Simulation summary

Q: What does MS-PBEl give for a neutral Zr-on-Cu antisite in ZrNi4Cu [F-43m] (24-atom cell, from the pure elements) (remark: doubtful: it includes the strain energy of another functional's geometry)?
A: The formation energy E_f is -0.5 eV.

Q: What does HSE06 give for a neutral Te vacancy (site 4 of 8) in Ge2BiSb3Te8 [Cm] (42-atom cell, from the pure elements) (remark: doubtful: it includes the strain energy of another functional's geometry)?
A: The formation energy E_f is 1.7 eV.

Q: What does PBEsol give for a neutral C-on-Si antisite defect (C_Si) (site 1 of 2) in C₅NbSi₂Ti₂ [P3m1, no. 156] (relative to the pure elements, supercell of 30 atoms)?
A: The formation energy E_f is 4.1 eV.

Q: What does PBEsol give for a neutral Fe-on-Cu antisite defect (Fe_Cu) in Cu₂FePt₉ [P4/mmm, no. 123] (relative to the pure elements, supercell of 48 atoms) (remark: not the ground state)?
A: The formation energy E_f is -0.5 eV.

Task: estimate the r²SCAN result for neutral interstitial Rb (Rbᵢ) in CsPdRbS₂ [Imm2, no. 44] (relative to the pure elements, supercell of 35 atoms).
Answer: formation energy E_f 1.7 eV

Task: estimate the TM result for a neutral H interstitial (Hᵢ) in Cd₆HgTe₇ [P1, no. 1] (relative to the pure elements, supercell of 28 atoms) (remark: doubtful: it includes the strain energy of another functional's geometry).
Answer: formation energy E_f 1.5 eV

Task: estimate the PBEsol result for a neutral Sc interstitial in Sc6PtBi2 [P31m] (27-atom cell, from the pure elements).
Answer: formation energy E_f 2.3 eV

Q: What does PET-MAD-S 1.6 (machine-learned potential) give for a neutral missing C atom (v_C) (site 2 of 3) in C₃Si₅ [P3m1, no. 156] (32-site supercell, μ_Si at the Si-rich limit)?
A: The formation energy E_f is 0.4 eV.

Task: estimate the PBEsol result for a neutral missing Pd atom (v_Pd) (11-fold site) in GePd₅Sn [P4/mmm, no. 123] (relative to the pure elements, supercell of 28 atoms).
Answer: formation energy E_f 1.5 eV

Q: What does MS1 give for a neutral Si vacancy in CaAu6Si2 [P4/mmm] (36-atom cell, from the pure elements) (remark: doubtful: it includes the strain energy of another functional's geometry)?
A: The formation energy E_f is 1.4 eV.

Task: estimate the optB88-vdW result for a neutral missing W atom (v_W) (next to 6 Se) in SSe₃TaW [P3m1, no. 156] (relative to the pure elements, supercell of 36 atoms) (remark: doubtful: it includes the strain energy of another functional's geometry).
Answer: formation energy E_f 4.6 eV

Task: estimate the PBEsol result for a neutral missing Mg atom (v_Mg) (11-fold site) in Ag₄BaMg₆ [P6̄m2, no. 187] (relative to the pure elements, supercell of 33 atoms).
Answer: formation energy E_f 1.4 eV

Task: estimate the vdW-DF-C09 result for a neutral Al-on-As antisite defect (Al_As) in AlAsSe₃ [C2/m, no. 12] (relative to the pure elements, supercell of 30 atoms) (remark: doubtful: it includes the strain energy of another functional's geometry).
Answer: formation energy E_f -1.5 eV

Task: estimate the HSE06 result for a neutral missing Ge atom (v_Ge) in Cl₃GeNa [R3c, no. 161] (relative to the pure elements, supercell of 30 atoms) (remark: doubtful: it includes the strain energy of another functional's geometry).
Answer: formation energy E_f 1.0 eV

Task: estimate the r²SCAN result for a neutral missing Ru atom (v_Ru) (next to 3 Mo, 8 Ru and 1 W) in ordered W₀.₂₅Mo₀.₇₅Ru₃ [P6̄m2, no. 187] (relative to the pure elements, supercell of 48 atoms).
Answer: formation energy E_f 2.7 eV

Q: What does PBEsol give for a neutral O vacancy in YSO [Cmce] (36-atom cell, from the pure elements) (remark: doubtful: it relaxed to a cell whose proportions differ from the given one's by over 8%)?
A: The formation energy E_f is 6.4 eV.

Q: What does r²SCAN give for a neutral P-on-Ga antisite defect (P_Ga) in ordered Ga₀.₂₅Al₀.₇₅P₀.₂₅As₀.₇₅ [Pmm2, no. 25] (relative to the pure elements, supercell of 32 atoms)?
A: The formation energy E_f is 2.9 eV.

Q: What does HSE06 give for a neutral Se vacancy in TlCuMnSe2 [I-4m2] (25-atom cell, from the pure elements) (remark: not the ground state; doubtful: it includes the strain energy of another functional's geometry)?
A: The formation energy E_f is 3.1 eV.

Q: What does HSE06 give for a neutral missing N atom (v_N) (site 2 of 3) in ordered W₀.₂Mo₀.₈N [P6̄m2, no. 187] (relative to the pure elements, supercell of 40 atoms) (remark: doubtful: it includes the strain energy of another functional's geometry)?
A: The formation energy E_f is -0.4 eV.

Q: What does r²SCAN+rVV10 give for a neutral Ge vacancy (site 2 of 4) in Ge4Bi3InTe10 [Pm] (36-atom cell, from the pure elements)?
A: The formation energy E_f is 0.8 eV.

Q: What does PBEsol give for a neutral missing Al atom (v_Al) (site 2 of 2) in Ag₆Al₆La [C2/m, no. 12] (relative to the pure elements, supercell of 26 atoms)?
A: The formation energy E_f is 0.8 eV.

Q: What does MACE-MPA-0 (machine-learned potential) give for a neutral Ni-on-Si antisite defect (Ni_Si) in CaCoNiSi₂ [I4̄m2, no. 119] (relative to the pure elements, supercell of 25 atoms)?
A: The formation energy E_f is 1.5 eV.

Q: What does PBEsol give for a neutral missing Cu atom (v_Cu) (site 1 of 2) in Cu₆Pd₆Y [C2/m, no. 12] (relative to the pure elements, supercell of 26 atoms)?
A: The formation energy E_f is 1.4 eV.

Task: estimate the HSE06 result for a neutral In-on-As antisite (next to 4 Ga and 2 In) in In4Ga3As2Sb5 [P1] (28-atom cell, from the pure elements) (remark: doubtful: it includes the strain energy of another functional's geometry).
Answer: formation energy E_f 0.2 eV